Calculated properties

Crystal	Symmetry	System	Theory	Result
HfTaMn2Ir2Al2	P-4m2	193Ir Mössbauer spectrum	DFT-r2SCAN	iridium isomer shift referenced to metallic iridium 0.97 mm/s
MnIrAsO6	#163	Ir-193 Moessbauer spectrometry	DFT-r2SCAN	iridium isomer shift referenced to metallic iridium -0.32 mm/s
LaIrGa	Pnma	193Ir Mössbauer spectrum	DFT-r2SCAN	iridium isomer shift referenced to metallic iridium 1.19 mm/s
Hf2IrCu	#225	Ir-193 Moessbauer spectrometry	DFT-r2SCAN	iridium isomer shift referenced to metallic iridium 2.05 mm/s; Ir quadrupole splitting 0.00 mm/s
Sr4IrGe	#15	Ir-193 Moessbauer spectrometry	DFT-r2SCAN	iridium isomer shift referenced to metallic iridium 1.73 mm/s
La4IrS3	I4/mmm	193Ir Mössbauer spectrum	r2SCAN+rVV10	iridium isomer shift referenced to metallic iridium 3.58 mm/s
Ba2SrIr	#71	Ir-193 Moessbauer spectrometry	r2SCAN+rVV10	iridium isomer shift referenced to metallic iridium 3.03 mm/s
YMg5Ir2	#71	Ir-193 Moessbauer spectrometry	DFT-r2SCAN	iridium isomer shift referenced to metallic iridium 1.66 mm/s
La8Ir2In	C2/m	193Ir Mössbauer spectrum	DFT-r2SCAN	iridium isomer shift referenced to metallic iridium 2.82 mm/s
RuIrS4	#14	Ir-193 Moessbauer spectrometry	DFT-r2SCAN	iridium isomer shift referenced to metallic iridium -0.61 mm/s
CaIr4Ga6	#121	Ir-193 Moessbauer spectrometry	DFT-r2SCAN	iridium isomer shift referenced to metallic iridium 0.16 mm/s
Ba2IrPdN	#123	Ir-193 Moessbauer spectrometry	r2SCAN+rVV10	iridium isomer shift referenced to metallic iridium 2.08 mm/s
IrZn2Al	I4/mmm	193Ir Mössbauer spectrum	DFT-r2SCAN	iridium isomer shift referenced to metallic iridium -0.38 mm/s
TiIrPdZn	#119	Ir-193 Moessbauer spectrometry	DFT-r2SCAN	iridium isomer shift referenced to metallic iridium 0.53 mm/s
La4IrIn	#15	Ir-193 Moessbauer spectrometry	DFT-r2SCAN	iridium isomer shift referenced to metallic iridium 2.17 mm/s
BaIr4B4	P42/n	193Ir Mössbauer spectrum	DFT-r2SCAN	iridium isomer shift referenced to metallic iridium 0.05 mm/s
Zr2IrGa8	#123	Ir-193 Moessbauer spectrometry	DFT-r2SCAN	iridium isomer shift referenced to metallic iridium -0.11 mm/s
RuIrGa2	Fm-3m	193Ir Mössbauer spectrum	DFT-r2SCAN	iridium isomer shift referenced to metallic iridium -0.98 mm/s; Ir quadrupole splitting 0.00 mm/s
Ba3CaIrO6	#167	Ir-193 Moessbauer spectrometry	DFT-r2SCAN	iridium isomer shift referenced to metallic iridium -0.94 mm/s
Sc3IrSi3	#12	Ir-193 Moessbauer spectrometry	DFT-r2SCAN	iridium isomer shift referenced to metallic iridium 0.37 mm/s
Mn2CoIr	#119	Ir-193 Moessbauer spectrometry	DFT-r2SCAN	iridium isomer shift referenced to metallic iridium 1.09 mm/s
IrZnGa4	I4/mcm	193Ir Mössbauer spectrum	DFT-r2SCAN	iridium isomer shift referenced to metallic iridium -0.19 mm/s
Sc4IrIn3	#123	Ir-193 Moessbauer spectrometry	DFT-r2SCAN	iridium isomer shift referenced to metallic iridium 1.40 mm/s
IrPt5	#65	Ir-193 Moessbauer spectrometry	DFT-r2SCAN	iridium isomer shift referenced to metallic iridium -0.71 mm/s
BaIrZn3	#221	Ir-193 Moessbauer spectrometry	DFT-r2SCAN	iridium isomer shift referenced to metallic iridium 0.46 mm/s; Ir quadrupole splitting 0.00 mm/s
LaIrCd	#63	Ir-193 Moessbauer spectrometry	DFT-r2SCAN	iridium isomer shift referenced to metallic iridium 1.78 mm/s
ZrIr2	#227	Ir-193 Moessbauer spectrometry	DFT-r2SCAN	iridium isomer shift referenced to metallic iridium 0.99 mm/s
ZrTiCoIr	F-43m	193Ir Mössbauer spectrum	DFT-r2SCAN	iridium isomer shift referenced to metallic iridium 2.15 mm/s; Ir quadrupole splitting 0.00 mm/s
ScNiIr2B	#123	Ir-193 Moessbauer spectrometry	DFT-r2SCAN	iridium isomer shift referenced to metallic iridium -0.05 mm/s
Zr2IrSi	#38	Ir-193 Moessbauer spectrometry	DFT-r2SCAN	iridium isomer shift referenced to metallic iridium 2.10 mm/s
Ba2PbIrO6	#12	Ir-193 Moessbauer spectrometry	DFT-r2SCAN	iridium isomer shift referenced to metallic iridium 0.79 mm/s
Cs3IrCl7	#127	Ir-193 Moessbauer spectrometry	r2SCAN+rVV10	iridium isomer shift referenced to metallic iridium -1.06 mm/s